Computed values

DFT-r2SCAN gives ZnRh3Ti2 (space group P-3m1, no. 164) a resistivity times mean free path along worst axis of 16.9 ×10⁻¹⁶ Ω m².
DFT-r2SCAN predicts that Al4Au3La2Sb (space group P-4m2, no. 115) has a resistivity times mean free path along worst axis of 32.9 ×10⁻¹⁶ Ω m².
DFT-r2SCAN predicts that AlPd2La (space group P63/mmc, no. 194) has a resistivity times mean free path along worst axis of 20.1 ×10⁻¹⁶ Ω m².
DFT-r2SCAN gives Cu3YP2 (space group C2/m, no. 12) a resistivity times mean free path along worst axis of 53.2 ×10⁻¹⁶ Ω m².
DFT-r2SCAN gives Ba8PdPtAg2 (space group P2/m) a resistivity times mean free path along worst axis of 61.2 ×10⁻¹⁶ Ω m².
DFT-r2SCAN gives Ta2MoCo (space group P4/mmm) a resistivity times mean free path along worst axis of 13.2 ×10⁻¹⁶ Ω m² and a spin polarisation of current of 31 %.
r2SCAN+rVV10 predicts that ZrPu2Rb3Se6 (space group C2/m, no. 12) has a resistivity times mean free path along worst axis of 535 ×10⁻¹⁶ Ω m² and a spin polarisation of current of 100 %.
r2SCAN+rVV10 gives Ac4TlI5 (space group C2/m, no. 12) a resistivity times mean free path along worst axis of 153 ×10⁻¹⁶ Ω m².
DFT-r2SCAN gives Sc4SiTe3 (space group P2/c, no. 13) a resistivity times mean free path along worst axis of 40.2 ×10⁻¹⁶ Ω m².
DFT-r2SCAN predicts that Au6MgLi5 (space group P2/m, no. 10) has a resistivity times mean free path along worst axis of 11.8 ×10⁻¹⁶ Ω m².
r2SCAN+rVV10 gives Ba2Y2Bi2S (space group I4/mmm) a resistivity times mean free path along worst axis of 46.2 ×10⁻¹⁶ Ω m².
DFT-r2SCAN predicts that Zn4Pd5Mn (space group P4/mmm, no. 123) has a resistivity times mean free path along worst axis of 20.0 ×10⁻¹⁶ Ω m².
DFT-r2SCAN predicts that Hf2VRu5B2 (space group P4/mbm) has a resistivity times mean free path along worst axis of 27.2 ×10⁻¹⁶ Ω m².
r2SCAN+rVV10 gives PtIr3La8Te4 (space group R-3m, no. 166) a resistivity times mean free path along worst axis of 20.7 ×10⁻¹⁶ Ω m².
DFT-r2SCAN predicts that ordered Ba0.5Sr0.5Au (space group Amm2, no. 38) has a resistivity times mean free path along worst axis of 27.1 ×10⁻¹⁶ Ω m².
DFT-r2SCAN gives AuAgCuMg (space group P4/nmm, no. 129) a resistivity times mean free path along worst axis of 10.2 ×10⁻¹⁶ Ω m².
DFT-r2SCAN predicts that TaScB4 (space group P6/mmm, no. 191) has a resistivity times mean free path along worst axis of 29.7 ×10⁻¹⁶ Ω m².
DFT-r2SCAN predicts that Rh3HfGe2 (space group P63/mmc, no. 194) has a resistivity times mean free path along worst axis of 51.8 ×10⁻¹⁶ Ω m².
DFT-r2SCAN predicts that MgYLa14 (space group Amm2, no. 38) has a resistivity times mean free path along worst axis of 40.8 ×10⁻¹⁶ Ω m² and a spin polarisation of current of 3 %.
DFT-r2SCAN predicts that TiFeGe (space group P-62m) has a resistivity times mean free path along worst axis of 35.1 ×10⁻¹⁶ Ω m².
DFT-r2SCAN predicts that Ru3NbSc2 (space group Cmmm, no. 65) has a resistivity times mean free path along worst axis of 18.5 ×10⁻¹⁶ Ω m².
DFT-r2SCAN predicts that Pt8Ta (space group I4/mmm, no. 139) has a resistivity times mean free path along worst axis of 8.42 ×10⁻¹⁶ Ω m².
DFT-r2SCAN predicts that GaZr2Sb3 (space group P-4m2, no. 115) has a resistivity times mean free path along worst axis of 107 ×10⁻¹⁶ Ω m².
DFT-r2SCAN predicts that AlGd2 (space group Pnma, no. 62) has a resistivity times mean free path along worst axis of 28.1 ×10⁻¹⁶ Ω m² and a spin polarisation of current of 15 %.